DFT results

According to r²SCAN+rVV10, wurtzite AlN with Ca on 8.33% of the cation sites and Ti on 8.33% of the cation sites ((0001) film at -2% biaxial strain, one quasi-random Al40Ca4Ti4N48 cell) has a mean Bader charge on Al atoms of 2.50 e, a mean Bader charge on Ca atoms of 1.42 e, a mean Bader charge on Ti atoms of 2.04 e and a mean Bader charge on N atoms of -2.37 e. At the r²SCAN+rVV10 level, Ca+Si co-substituted AlN in the zinc blende structure (cation site fractions: Ca 8.33%, Si 8.33%) (relaxed lattice parameters and positions (zero stress), one Al40Ca4Si4N48 SQS, no configurational averaging) shows a mean Bader charge on Al atoms of 2.49 e, a mean Bader charge on Si atoms of 3.12 e, a mean Bader charge on Ca atoms of 1.42 e and a mean Bader charge on N atoms of -2.45 e. At the r²SCAN+rVV10 level, Li-P co-doped wurtzite AlN with 16.7% Li and 16.7% P on the cation sites (relaxed lattice parameters and positions (zero stress), one Al32Li8P8N48 SQS, no configurational averaging) shows a mean Bader charge on Al atoms of 2.50 e, a mean Bader charge on Li atoms of 0.87 e, a mean Bader charge on P atoms of 3.45 e and a mean Bader charge on N atoms of -2.38 e. At the r²SCAN+rVV10 level, wurtzite AlN with Dy on 25% of the cation sites (stress-free, one quasi-random Al36Dy12N48 cell) shows a mean Bader charge on Al atoms of 2.49 e, a mean Bader charge on Dy atoms of 1.88 e and a mean Bader charge on N atoms of -2.33 e. At the r²SCAN+rVV10 level, h-BN-like Al0.67Sc0.33N with 8.33% La substitution on the cation sublattice, layers constrained to be planar (relaxed lattice parameters and positions (zero stress), one Al28Sc16La4N48 SQS, no configurational averaging) shows a mean Bader charge on Al atoms of 2.50 e, a mean Bader charge on Sc atoms of 1.88 e, a mean Bader charge on La atoms of 1.76 e and a mean Bader charge on N atoms of -2.23 e. According to r²SCAN+rVV10, zinc blende Al0.75Sc0.25N with Mg on 2.08% of the cation sites and O on 2.08% of the anion sites (stress-free, one quasi-random Al35Sc12MgN47O cell) has a mean Bader charge on Al atoms of 2.48 e, a mean Bader charge on Sc atoms of 1.87 e, a mean Bader charge on Mg atoms of 1.69 e, a mean Bader charge on N atoms of -2.33 e and a mean Bader charge on O atoms of -1.59 e. At the r²SCAN+rVV10 level, layered hexagonal (held flat) AlN with Mg on 16.7% of the cation sites and Ta on 8.33% of the cation sites (clamped to the wurtzite phase's (0001) plane at +1% biaxial strain, one quasi-random Al36Mg8Ta4N48 cell) shows a mean Bader charge on Al atoms of 2.52 e, a mean Bader charge on Mg atoms of 1.70 e, a mean Bader charge on Ta atoms of 2.53 e and a mean Bader charge on N atoms of -2.39 e. At the r²SCAN+rVV10 level, w-AlN:Yb with Yb at 16.7% of cation sites (relaxed lattice parameters and positions (zero stress), one Al40Yb8N48 SQS, no configurational averaging) shows a mean Bader charge on Al atoms of 2.49 e, a mean Bader charge on Yb atoms of 1.92 e and a mean Bader charge on N atoms of -2.40 e. At the r²SCAN+rVV10 level, antipolar Pbca Hf0.5Zr0.5O2 co-doped with 12.5% Al and 6.25% Si on the cation sublattice and charge-compensated by 3.12% vacancies on the O sublattice (relaxed lattice parameters and positions (zero stress), one Hf13Zr13Al4Si2O62 SQS, no configurational averaging) shows a mean Bader charge on Al atoms of 2.59 e, a mean Bader charge on Hf atoms of 2.73 e, a mean Bader charge on Zr atoms of 2.68 e, a mean Bader charge on Si atoms of 3.31 e and a mean Bader charge on O atoms of -1.41 e. At the r²SCAN+rVV10 level, h-BN-like Al0.75Sc0.25N with 8.33% Ga substitution on the cation sublattice, layers constrained to be planar (on a wurtzite-phase (0001) template at -1% epitaxial strain, single quasirandom Al32Sc12Ga4N48 supercell) shows a mean Bader charge on Al atoms of 2.52 e, a mean Bader charge on Ga atoms of 1.70 e, a mean Bader charge on Sc atoms of 1.85 e and a mean Bader charge on N atoms of -2.28 e. According to r²SCAN+rVV10, nonpolar orthorhombic Pbcn HfO2 co-doped with 3.12% Al on the cation sublattice and 1.56% F on the anion sublattice (relaxed lattice parameters and positions (zero stress), one Hf31AlO63F SQS, no configurational averaging) has a mean Bader charge on Al atoms of 2.61 e, a mean Bader charge on Hf atoms of 2.74 e, a mean Bader charge on O atoms of -1.38 e and a mean Bader charge on F atoms of -0.85 e. At the r²SCAN+rVV10 level, wurtzite Al0.67Sc0.33N with B on 16.7% of the cation sites ((0001) film at 0% biaxial strain, one quasi-random Al24Sc16B8N48 cell) shows a mean Bader charge on Al atoms of 2.49 e, a mean Bader charge on Sc atoms of 1.89 e, a mean Bader charge on B atoms of 2.23 e and a mean Bader charge on N atoms of -2.25 e.